DFT results

Within r²SCAN, an In atom (neighbours O at 2.08, 2.10, 2.12, 2.17 and 2.18 Å; nearest metal In at 3.09 Å; 4.69 Å from the defect) at an O vacancy (charge +1; the missing O was bonded to 4 Zn; nearest metals Zn at 1.8 Å, Zn at 1.8 Å, Zn at 1.9 Å, Zn at 2.1 Å and Ga at 3.4 Å) in non-crystalline In–Ga–Zn oxide with [In]:[Ga]:[Zn] = 5:1:6 (remark: not checked against measurements; a learned potential made the glass; it may ionize in a larger cell; this method's Ga and In couplings were 30 to 70% too small in two measured radicals; the isotropic part lacks core polarization; this form is never the stable one in HSE06) is found to have a ¹¹⁵In isotropic hyperfine coupling constant of 122 MHz, a weakest principal hyperfine coupling to the indium-115 nucleus of 118 MHz, a principal value of A(¹¹⁵In) with the second-largest magnitude of 119 MHz and a ¹¹⁵In hyperfine coupling tensor principal component (largest in magnitude) of 128 MHz. An In atom (neighbours O at 2.07, 2.11, 2.13 and 2.24 Å; nearest metal Ga at 2.81 Å; 2.77 Å from the defect) with the most spin in its sphere at an O vacancy holding one H (charge 0; as H on metal; the missing O was bonded to 3 In and 1 Ga; nearest metals Ga at 1.8 Å, In at 2.2 Å, In at 2.4 Å, In at 2.8 Å and Ga at 3.0 Å) in amorphous In-Ga mixed oxide with a molar In-to-Ga ratio of 1:2 was studied in r²SCAN (remark: not checked against measurements; a learned potential made the glass; this method's Ga and In couplings were 30 to 70% too small in two measured radicals; the isotropic part lacks core polarization; this form is never the stable one in HSE06), where its ¹¹⁵In isotropic hyperfine coupling constant equals 2530 MHz, its weakest principal hyperfine coupling to the indium-115 nucleus equals 2458 MHz, its principal value of A(¹¹⁵In) with the second-largest magnitude equals 2464 MHz and its ¹¹⁵In hyperfine coupling tensor principal component (largest in magnitude) equals 2669 MHz. An In atom (neighbours O at 2.12, 2.16, 2.19, 2.20, 2.30 and 2.60 Å; nearest metal In at 3.33 Å; 6.97 Å from the defect) at an O vacancy (charge +1; the missing O was bonded to 2 In and 2 Zn; nearest metals In at 2.0 Å, Zn at 2.2 Å, Zn at 2.6 Å, In at 3.2 Å and In at 3.5 Å) in non-crystalline In–Ga–Zn oxide with [In]:[Ga]:[Zn] = 4:2:3 was studied in r²SCAN (remark: not checked against measurements; a learned potential made the glass; it may ionize in a larger cell; this method's Ga and In couplings were 30 to 70% too small in two measured radicals; the isotropic part lacks core polarization; this form is never the stable one in HSE06), where its ¹¹⁵In isotropic hyperfine coupling constant equals 189 MHz, its weakest principal hyperfine coupling to the indium-115 nucleus equals 188 MHz, its principal value of A(¹¹⁵In) with the second-largest magnitude equals 188 MHz and its ¹¹⁵In hyperfine coupling tensor principal component (largest in magnitude) equals 192 MHz. Within LAK on r2SCAN geometries, an In atom (neighbours O at 2.16, 2.20, 2.22, 2.23, 2.39 and 2.42 Å; nearest metal Ga at 3.15 Å; 2.05 Å from the defect) at an O vacancy (charge +1; the missing O was bonded to 1 In, 1 Ga and 1 Zn; nearest metals Ga at 1.9 Å, In at 2.1 Å, Zn at 2.2 Å, Ga at 3.6 Å and Ga at 3.7 Å) in a-InGaZnO4 (cooling rate 3 K/ps) (remark: not checked against measurements; a learned potential made the glass; the isotropic part lacks core polarization; this form is never the stable one in HSE06) is found to have a ¹¹⁵In isotropic hyperfine coupling constant of 198 MHz, a weakest principal hyperfine coupling to the indium-115 nucleus of 188 MHz, a principal value of A(¹¹⁵In) with the second-largest magnitude of 188 MHz and a ¹¹⁵In hyperfine coupling tensor principal component (largest in magnitude) of 219 MHz. An In atom (neighbours O at 2.07, 2.09 and 2.12 Å; nearest metal In at 3.22 Å; 1.4 Å from the defect) with the most spin in its sphere at an O vacancy (charge +1; the missing O was bonded to 1 In and 2 Zn; nearest metals In at 1.4 Å, Zn at 2.5 Å, Zn at 2.8 Å, In at 3.0 Å and Zn at 3.2 Å) in amorphous In-Ga-Zn oxide (In:Ga:Zn = 2:1:3) was studied in HSE06 on r2SCAN geometries (remark: not checked against measurements; a learned potential made the glass; this method's Ga and In couplings were 30 to 70% too small in two measured radicals; the isotropic part lacks core polarization; this form is never the stable one in HSE06), where its ¹¹⁵In isotropic hyperfine coupling constant equals 4217 MHz, its weakest principal hyperfine coupling to the indium-115 nucleus equals 4118 MHz, its principal value of A(¹¹⁵In) with the second-largest magnitude equals 4120 MHz and its ¹¹⁵In hyperfine coupling tensor principal component (largest in magnitude) equals 4413 MHz. Within LAK on r2SCAN geometries, an In atom (neighbours O at 2.12, 2.28, 2.28, 2.33 and 2.42 Å; nearest metal Ga at 2.97 Å; 2.02 Å from the defect) with the most spin in its sphere at an O vacancy (charge +1; the missing O was bonded to 4 In; nearest metals In at 2.0 Å, In at 2.2 Å, In at 2.3 Å, In at 3.0 Å and Ga at 3.2 Å) in amorphous In-Ga mixed oxide with a molar In-to-Ga ratio of 3:1 (remark: not checked against measurements; a learned potential made the glass; it may ionize in a larger cell; the isotropic part lacks core polarization; this form is never the stable one in HSE06) is found to have a ¹¹⁵In isotropic hyperfine coupling constant of 5667 MHz, a weakest principal hyperfine coupling to the indium-115 nucleus of 5592 MHz, a principal value of A(¹¹⁵In) with the second-largest magnitude of 5594 MHz and a ¹¹⁵In hyperfine coupling tensor principal component (largest in magnitude) of 5815 MHz. An In atom (neighbours O at 2.09, 2.10, 2.16, 2.17 and 2.18 Å; H at 2.03 Å; nearest metal Zn at 2.99 Å; 2.03 Å from the defect) at an O vacancy holding two H (charge +1; as two H on metals; the missing O was bonded to 2 In and 2 Zn; nearest metals Zn at 1.8 Å, Zn at 2.4 Å, In at 2.5 Å, In at 2.6 Å and Zn at 2.7 Å) in amorphous In-Zn mixed oxide with a molar In-to-Zn ratio of 1:3 was studied in r²SCAN (remark: a learned potential made the glass; the structure isn't a minimum in HSE06; this method's Ga and In couplings were 30 to 70% too small in two measured radicals; the isotropic part lacks core polarization; this form is never the stable one in HSE06), where its ¹¹⁵In isotropic hyperfine coupling constant equals -91.0 MHz, its weakest principal hyperfine coupling to the indium-115 nucleus equals -53.0 MHz, its principal value of A(¹¹⁵In) with the second-largest magnitude equals -108 MHz and its ¹¹⁵In hyperfine coupling tensor principal component (largest in magnitude) equals -111 MHz. An In atom (neighbours O at 2.06, 2.09, 2.19, 2.21 and 2.23 Å; H at 2.01 Å; nearest metal In at 3.13 Å; 2.01 Å from the defect) at interstitial H (charge 0; as H on metal; nearest metals Ga at 1.8 Å, In at 2.0 Å, Zn at 2.4 Å, In at 2.5 Å and Ga at 2.8 Å) in non-crystalline In–Ga–Zn oxide with [In]:[Ga]:[Zn] = 3:2:1 was studied in HSE06 on r2SCAN geometries (remark: a learned potential made the glass; the structure isn't a minimum in HSE06; this method's Ga and In couplings were 30 to 70% too small in two measured radicals; the isotropic part lacks core polarization; this form is never the stable one in HSE06), where its ¹¹⁵In isotropic hyperfine coupling constant equals -165 MHz, its weakest principal hyperfine coupling to the indium-115 nucleus equals -153 MHz, its principal value of A(¹¹⁵In) with the second-largest magnitude equals -171 MHz and its ¹¹⁵In hyperfine coupling tensor principal component (largest in magnitude) equals -172 MHz. Within HSE06 on r2SCAN geometries, an In atom (neighbours O at 2.12, 2.15, 2.21, 2.22, 2.27 and 2.27 Å; nearest metal Ga at 2.99 Å; 4.83 Å from the defect) at an O vacancy (charge +1; the missing O was bonded to 2 Ga and 1 Zn; nearest metals Ga at 1.6 Å, Zn at 2.6 Å, Ga at 2.7 Å, Ga at 2.9 Å and Ga at 3.1 Å) in non-crystalline In–Ga–Zn oxide with [In]:[Ga]:[Zn] = 1:2:1 (remark: not checked against measurements; a learned potential made the glass; this method's Ga and In couplings were 30 to 70% too small in two measured radicals; the isotropic part lacks core polarization; this form is never the stable one in HSE06) is found to have a ¹¹⁵In isotropic hyperfine coupling constant of 65.3 MHz, a weakest principal hyperfine coupling to the indium-115 nucleus of 63.2 MHz, a principal value of A(¹¹⁵In) with the second-largest magnitude of 63.5 MHz and a ¹¹⁵In hyperfine coupling tensor principal component (largest in magnitude) of 69.1 MHz. Within HSE06 on r2SCAN geometries, an In atom (neighbours O at 2.11, 2.13, 2.16 and 2.18 Å; H at 1.96 Å; nearest metal Ga at 3.40 Å; 1.96 Å from the defect) at an O vacancy holding one H (charge 0; as H on metal; the missing O was bonded to 3 In; nearest metals In at 2.0 Å, In at 2.1 Å, In at 2.1 Å, Ga at 3.5 Å and In at 3.8 Å) in non-crystalline In–Ga–Zn oxide with [In]:[Ga]:[Zn] = 3:1:1 (remark: not checked against measurements; a learned potential made the glass; it may ionize in a larger cell; this method's Ga and In couplings were 30 to 70% too small in two measured radicals; the isotropic part lacks core polarization; this form is never the stable one in HSE06) is found to have a ¹¹⁵In isotropic hyperfine coupling constant of 131 MHz, a weakest principal hyperfine coupling to the indium-115 nucleus of 117 MHz, a principal value of A(¹¹⁵In) with the second-largest magnitude of 118 MHz and a ¹¹⁵In hyperfine coupling tensor principal component (largest in magnitude) of 158 MHz. Within r²SCAN, an In atom (neighbours O at 2.11, 2.11, 2.19, 2.23 and 2.32 Å; nearest metal Zn at 2.95 Å; 2.37 Å from the defect) at an O vacancy (charge +1; the missing O was bonded to 3 In and 1 Zn; nearest metals In at 2.0 Å, Zn at 2.0 Å, In at 2.4 Å, In at 2.8 Å and Zn at 3.7 Å) in non-crystalline In–Ga–Zn oxide with [In]:[Ga]:[Zn] = 1:1:2 (remark: not checked against measurements; a learned potential made the glass; this method's Ga and In couplings were 30 to 70% too small in two measured radicals; the isotropic part lacks core polarization; this form is never the stable one in HSE06) is found to have a ¹¹⁵In isotropic hyperfine coupling constant of 340 MHz, a weakest principal hyperfine coupling to the indium-115 nucleus of 327 MHz, a principal value of A(¹¹⁵In) with the second-largest magnitude of 329 MHz and a ¹¹⁵In hyperfine coupling tensor principal component (largest in magnitude) of 365 MHz. An In atom (neighbours O at 2.05, 2.06, 2.07, 2.12 and 2.48 Å; nearest metal Ga at 3.09 Å; 2.77 Å from the defect) at interstitial H (charge 0; as H on metal; nearest metals Zn at 1.7 Å, In at 2.1 Å, Zn at 2.6 Å, In at 2.8 Å and In at 3.0 Å) in non-crystalline In–Ga–Zn oxide with [In]:[Ga]:[Zn] = 2:1:1 was studied in r²SCAN (remark: a learned potential made the glass; the structure isn't a minimum in HSE06; this method's Ga and In couplings were 30 to 70% too small in two measured radicals; the isotropic part lacks core polarization; this form is never the stable one in HSE06), where its ¹¹⁵In isotropic hyperfine coupling constant equals -38.4 MHz, its weakest principal hyperfine coupling to the indium-115 nucleus equals -37.9 MHz, its principal value of A(¹¹⁵In) with the second-largest magnitude equals -38.1 MHz and its ¹¹⁵In hyperfine coupling tensor principal component (largest in magnitude) equals -39.2 MHz. Within HSE06 on r2SCAN geometries, the metal with the most spin at an O vacancy (charge +1) in non-crystalline In–Ga–Zn oxide with [In]:[Ga]:[Zn] = 1:4:1 (remark: not checked against measurements; a learned potential made the glass; this method's Ga and In couplings were 30 to 70% too small in two measured radicals; the isotropic part lacks core polarization; such forms are almost never the stable ones) is found to have an isotropic ¹¹⁵In hyperfine coupling (mean over 5 sites where that is In) of 5243 MHz, a minimum ¹¹⁵In a_iso across the 5 sites where that metal is indium of 2025 MHz, an isotropic hyperfine coupling constant (hfcc) of indium-115, maximum for the 5 sites in which that atom is indium of 8652 MHz and a scatter (1σ) of the isotropic ¹¹⁵In hyperfine coupling (over 5 sites where that is In) of 2638 MHz. An In atom (neighbours O at 2.07, 2.11, 2.21, 2.27, 2.35 and 2.58 Å; nearest metal Zn at 3.04 Å; 5.05 Å from the defect) at an O vacancy holding one H (charge 0; as H on metal; the missing O was bonded to 1 In, 1 Ga and 1 Zn; nearest metals Ga at 1.8 Å, Zn at 1.9 Å, In at 2.7 Å, Zn at 3.0 Å and Zn at 3.3 Å) in non-crystalline In–Ga–Zn oxide with [In]:[Ga]:[Zn] = 2:1:2 was studied in LAK on r2SCAN geometries (remark: not checked against measurements; a learned potential made the glass; it may ionize in a larger cell; the isotropic part lacks core polarization; this form is never the stable one in HSE06), where its ¹¹⁵In isotropic hyperfine coupling constant equals 78.0 MHz, its weakest principal hyperfine coupling to the indium-115 nucleus equals 75.0 MHz, its principal value of A(¹¹⁵In) with the second-largest magnitude equals 75.0 MHz and its ¹¹⁵In hyperfine coupling tensor principal component (largest in magnitude) equals 83.0 MHz. An In atom (neighbours O at 2.06, 2.10, 2.11 and 2.12 Å; H at 2.41 Å; nearest metal In at 3.48 Å; 2.41 Å from the defect) at an O vacancy holding two H (charge +1; as two H on metals; the missing O was bonded to 3 In; nearest metals In at 2.1 Å, In at 2.1 Å, In at 2.2 Å, Zn at 3.3 Å and Zn at 3.4 Å) in amorphous In-Zn oxide (In:Zn = 5:1) was studied in HSE06 on r2SCAN geometries (remark: a learned potential made the glass; the structure isn't a minimum in HSE06; this method's Ga and In couplings were 30 to 70% too small in two measured radicals; the isotropic part lacks core polarization; this form is never the stable one in HSE06), where its ¹¹⁵In isotropic hyperfine coupling constant equals -138 MHz, its weakest principal hyperfine coupling to the indium-115 nucleus equals -130 MHz, its principal value of A(¹¹⁵In) with the second-largest magnitude equals -141 MHz and its ¹¹⁵In hyperfine coupling tensor principal component (largest in magnitude) equals -143 MHz. Within r²SCAN, an In atom (neighbours O at 2.03, 2.07, 2.10, 2.22 and 2.35 Å; H at 2.42 Å; nearest metal Zn at 3.18 Å; 2.42 Å from the defect) at interstitial H (charge 0; as H on metal; nearest metals Zn at 1.6 Å, Zn at 1.9 Å, In at 2.4 Å, Zn at 3.1 Å and Zn at 3.2 Å) in amorphous In-Zn mixed oxide with a molar In-to-Zn ratio of 1:1 (remark: a learned potential made the glass; the structure isn't a minimum in HSE06; this method's Ga and In couplings were 30 to 70% too small in two measured radicals; the isotropic part lacks core polarization; this form is never the stable one in HSE06) is found to have a ¹¹⁵In isotropic hyperfine coupling constant of -70.0 MHz, a weakest principal hyperfine coupling to the indium-115 nucleus of -67.0 MHz, a principal value of A(¹¹⁵In) with the second-largest magnitude of -71.0 MHz and a ¹¹⁵In hyperfine coupling tensor principal component (largest in magnitude) of -72.0 MHz.